Simulation summary

HSE06 on r2SCAN geometries predicts that a Zn atom (bonded to 4 O; 3.55 Å from the defect) at interstitial H (charge -1; as H on metal; nearest metals In at 1.9 Å, In at 2.0 Å, In at 3.0 Å, Zn at 3.5 Å and Zn at 3.6 Å) in amorphous indium gallium zinc oxide with an atomic ratio of In:Ga:Zn = 2:1:3 (remark: such values missed their lab check; a learned potential made the glass; usually not the lowest form at this charge; includes a lasting rearrangement of the glass) has a ⁶⁷Zn quadrupole coupling C_Q (eQV_zz/h) of -19.8 MHz.
RPBE//rev-vdW-DF2 predicts that Rh(acac)3* ⟶ Rh(CH3C(O)CHC(CH2)O)(acac)2* + H* over Rh(211) at a precoverage of 5.6 O nm⁻² (1.78 nm² cell, acac: acetylacetonate) has a transition-state destabilization relative to the clean surface, both energies referenced to the gas (positive = less stable) of 0.39 eV.
r2SCAN+rVV10 predicts that the band of the Si-O stretch of O bonded to Hf and Si (mixed with the antisymmetric Hf-O stretch of O bonded to Hf and Si; the lower in wavenumber of 2 such; one mode per cell) at the reacting site after the step Hf-O-H* + SiMe3(NMe2) → Hf-O-SiMe3* + HNMe2 (earlier: HfCl4 binds at O-H and loses Cl as HCl, then H2O replaces the grafted group's Cl with OH, releasing HCl (three times)) on alpha-cristobalite SiO2 (101) surface carrying 4.9 × 10¹⁴ single silanols/cm² (1.6 nm² surface cell) (remark: such values missed their lab check in r2SCAN+rVV10; the product may have lower forms) has a wave number (harmonic) of 931 cm^-1 and a harmonic vibrational frequency upon H-to-D isotopic substitution of 930 cm^-1.
r²SCAN predicts that the (100) face of Ge (germanium) (space group Fd-3m, #227) (19.9 Å thick slab, relaxed (1×1) surface cell, cleaved between planes 1.42 Å apart, topmost Ge atom) has an outward relaxation relative to the bulk-terminated position of -0.17 Å, a magnitude of the lateral shift from the unrelaxed bulk position of 0.86 Å, a Bader charge of 0.16 e and a shortest Ge-Ge interatomic distance of 2.483 Å.
rev-vdW-DF2 predicts that the dissociation of adsorbed HCHO into adsorbed HCO and H on PF3-precovered Ru(0001) (2.9 PF3 per nm²) (supercell area of 1.02 nm²) (remark: this method missed its lab check on clean surfaces' barriers; any barrier to entering the layer is left out) has an Ea,app (from the gas-phase reactant) of -1.24 eV.
DD-PBE0 on HSE06 geometries gives As on the Ga site adjacent to a substitutional B impurity at the Ga site in cubic gallium arsenide (charge +1, spin 1/2, about Cs symmetry, nucleus: As with 1 As at 2.49 Å and 3 Ga at 2.49 Å, 4.15 Å from the atom with the most spin, mean of 2 alike) (remark: the isotropic part lacks core polarization) a Fermi contact hyperfine constant of ⁷⁵As of 31.5 MHz and a ⁷⁵As anisotropic hyperfine constant b (A∥ = a + 2b) of 26.4 MHz.
TASK gives an O-vacancy complex with 2 N in place of 2 neighboring O, near the interface between amorphous Al2O3 and the amorphous InGaZnO4 beneath it (distance from interface 1 into the amorphous Al2O3: 5.1 Å) (remark: one site in one model; shallow levels aren't counted; the defect moves or rebonds away from this site; includes a wider rearrangement of the stack; a more oxidized form may be more stable) a stable charge state at the a-InGaZnO4 VBM of 6 e.
HSE06+D3(BJ) predicts that (V_O + N) near the interface of monolayer MoS2 with an overlying amorphous SiO2 film (distance from interface 1 into the amorphous SiO2: 1.8 Å) (remark: one site in one model) has a net spin moment, q = -1 of 0.00 Bohr magnetons, a length of the shortest bond formed by the N atom, with Si, charge state -1 of 1.637 Å and an IAO charge of the N atom, charge state -1 of -1.24 e.
r²SCAN gives an In atom (bonded to 5 O; to 6 O without the defect; 2.47 Å from the defect) at an O vacancy holding one H (charge +1; as H on metal; the missing O was bonded to 4 In; nearest metals In at 2.3 Å, In at 2.4 Å, In at 2.5 Å, In at 2.6 Å and In at 3.5 Å) in amorphous In2O3 (remark: such values missed their lab check, which had only other elements; a learned potential made the glass) a C_Q (e²qQ/h) of ¹¹⁵In of 266 MHz and an asymmetry parameter of the nuclear quadrupole interaction of 0.32.
PBEsol on HSE06 geometries gives O on N's site next to a vacancy of N in BN (space group F-43m) (charge +1, spin 1/2, about Cs symmetry, nucleus: B with 4 N at 1.55 to 1.57 Å, 2.61 Å from the atom with the most spin, mean of 2 alike) (remark: this charge is never the stable one) a ¹¹B Fermi contact term A_iso of 5.46 MHz, an axial part b of the boron-11 hyperfine tensor (where A∥ = a + 2b) of 0.65 MHz, a CQ(¹¹B) of -0.13 MHz and a N↑ − N↓ in the atom's Voronoi cell of 0.004 electrons.
PBEsol + Kubo-Greenwood gives amorphous Ni30Al45N25 (melt-quenched, atoms at rest) (remark: the same calculation in r2SCAN missed its lab check on glasses; the true value may be far higher, owing to localization; its elements have begun to separate, so it may depend on the cell's size; not fully relaxed; a learned potential made the glass) a residual resistivity of 338 μΩ-cm.
rev-vdW-DF2 with HSE06 band edges predicts that a substitutional Mn impurity at the Ti site in Pb2ZrTiO6 (PZT 50/50) (space group R3m, #160) (using elemental reference phases for the atomic chemical potentials) (remark: not checked against measurements) has a defect formation enthalpy with the Fermi energy at midgap of 4.22 eV and an equilibrium charge state for a mid-gap Fermi level of 0.00 e.
r²SCAN predicts that cubic ZnS (F-43m) containing 8.0×10²⁰ cm⁻³ substitutional Al on Zn sites (3.12% site fraction) (periodic neutral impurities, r2SCAN lattice of the undoped host, spin-orbit coupling neglected) (remark: the same calculation in HSE06 missed its lab check; the sampled k-points may miss some valleys) has an electron conductivity effective mass of 0.459 mₑ and an unscreened Drude plasma energy of 1.55 eV.
r²SCAN predicts that an O atom (bonded to 1 In, 2 Ga and 1 Zn; 2.70 Å from the defect) at an O vacancy with one H 2.2 Å away (charge -1; as H on metal; the missing O was bonded to 1 In, 1 Ga and 2 Zn; the metals nearest to the vacant site are Zn at 1.4 Å, Ga at 1.5 Å, Zn at 2.0 Å, In at 2.4 Å and Zn at 3.4 Å) in amorphous indium gallium zinc oxide with an atomic ratio of In:Ga:Zn = 4:2:3 (remark: not checked against measurements; a learned potential made the glass; it may ionize in a larger cell; metals trap two of the electrons, and in HSE06 such forms are almost never as stable as charge +1; without the cell's charged background, about 0.2 eV higher per unit of positive charge; with the core hole its sign may differ) has an initial-state chemical shift of the O 1s binding energy from its mean in the defect-free film of -0.21 eV and an initial-state O 1s core-level binding energy shift relative to the same atom in the defect-free structure of -0.22 eV.
r²SCAN predicts that Se on Si's site next to Te on Si's site in diamond cubic Si (space group Fd-3m) (in its lowest form at each charge) has a lowest principal elastic dipole moment at charge +2 and EF = Ev (positive sign: defect expands the lattice) of 7.9 eV, a P2 (principal elastic dipole components ordered P1 ≤ P2 ≤ P3, positive = expansive), q = +2, EF = E_VBM of 7.9 eV and a highest elastic dipole principal value for the defect with charge +2, Fermi level at the top of the valence band (expansion positive) of 18.7 eV.
r²SCAN predicts that a Ga atom (neighbours O at 1.86, 1.87 and 1.90 Å; H at 1.55 Å; nearest metal Zn at 2.96 Å; 1.55 Å from the defect) at an O vacancy holding one H (charge +1; as H on metal; the missing O was bonded to 1 In and 3 Ga; nearest metals Ga at 1.9 Å, Ga at 2.1 Å, Ga at 2.5 Å, In at 2.5 Å and Ga at 3.2 Å) in amorphous indium gallium zinc oxide with an atomic ratio of In:Ga:Zn = 1:4:1 (remark: not checked against measurements; a learned potential made the glass; without the cell's charged background, about 0.2 eV higher per unit of positive charge; with the core hole its sign may differ) has an initial-state chemical shift of the Ga 1s binding energy from its mean in the defect-free film of 0.50 eV and an initial-state Ga 1s core-level binding energy shift relative to the same atom in the defect-free structure of 0.14 eV.